Simulation summary

orthorhombic GdSeO3Cl in Pnma, #62 by PBEsol → highest spin magnetic moment among all atomic sites 6.848 Bohr magnetons
orthorhombic Cd2ZnS2Te (0 1 0) surface in Imm2, #44, 4.2 Å thick film by HSE12+SOC → ionization energy 5.5 eV
trigonal Mo3S3Se2Te in P3m1, #156, Te-site P (P_Te), 1 of 4 replaced by PET-OMat-S+D3(BJ) (machine-learned potential) → substitution energy -0.2 eV
cubic WS3 in Pm-3m, #221 by r²SCAN → calculated energy band gap 0.0 eV
Sc2HfCu in P4/mmm, (110) surface, 6.7 Å film by r2SCAN+SOC (remark: doubtful: it includes the strain energy of another functional's geometry) → surface energy 1.4 J m⁻²
Sn3TeSe8 in R-3m, sheet, 2 layers by PBEsol+D3 → CBM depth below vacuum 5.3 eV
VZrCN in R-3m by vdW-DF3-opt1 (remark: doubtful: it includes the strain energy of another functional's geometry) → ΔH_f -1.1 eV atom⁻¹
Pd12AgSn3 in P4/mmm, In substituting for Sn (site 1 of 2), 1 in 6 by r2SCAN+SOC (remark: doubtful: it includes the strain energy of another functional's geometry) → substitution energy 0.0 eV
SrCu2Sn in P63/mmc, (11-20) surface, 8.8 Å film by LDA → workfunction 3.9 eV
InAl7P4As4 in Pm, Ge substituting for P (site 2 of 4), 1 in 16 by LDA (remark: doubtful: it includes the strain energy of another functional's geometry) → substitution energy 2.2 eV
tetragonal WRu2 (0 0 1) surface in I41/amd, #141, 5.9 Å thick film by MACE-MPA-0 (machine-learned potential) → surface energy 3.1 J m⁻²
triclinic MoNCl3 in P-1, #2, neutral N vacancy (V_N) (site 2 of 2), 40 atoms/cell by rVV10 → net spin magnetization integrated over the cell 3 Bohr magnetons
tetragonal BaZnTiSe4 in P4/nbm, #125 by PBEsol → Debye temperature from elastic constants 202.7 K
orthorhombic HgZnTe2 in C222, #21, neutral Te vacancy (V_Te) (site 2 of 2), 24-atom supercell, elemental reference states by N12 (remark: doubtful: it includes the strain energy of another functional's geometry) → formation enthalpy 1.8 eV
tetragonal LaTaGe (1 0 0) surface in P4/nmm, #129, 8.1 Å thick film by BEEF-vdW → DOS within ~0.2 eV of E_F 0.895 states/eV per atom
hexagonal Mg3PdAl3Ge2 (10-10) surface in P-62m, #189, 17.5 Å thick film by LDA → workfunction 4.1 eV
vacancy-ordered double perovskite Cs2HfBr6 in Fm-3m by HSE06 → calculated minimum vertical band gap 4.522 eV
trigonal IrGe4 in P3121, #152 by r2SCAN+SOC → DOS within ~0.4 eV of E_F 0.208 states/eV per atom
tetragonal LaYAu4 (1 1 0) surface in P4/mmm, #123, 10.6 Å thick film by r²SCAN → workfunction 3.3 eV
tetragonal Sr2ScO3F in P4/nmm, #129, neutral Sr vacancy (V_Sr) (22-fold site), 28 atoms/cell by r²SCAN → average nearest-neighbor outward relaxation at the defect site 0.075 Å, greatest distance moved by any host atom 0.095 Å
Pd2SnTe3Se3 in Cm, neutral H interstitial, 27-atom cell by r²SCAN → DOS within ~0.4 eV of E_F 0.415 states/eV per atom
MnFeCo5 in P2/m by MEAM (force field) → V/N 11 Å3/atom
hexagonal RuZn2Si in P63/mmc, #194 by LDA (remark: doubtful) → DOS within ~0.2 eV of E_F 0.396 states/eV per atom
La3IrSn3Ge2 in P-62m, (10-10) surface, 6.6 Å film by PET-OMat-S (machine-learned potential) → surface energy 0.5 J m⁻²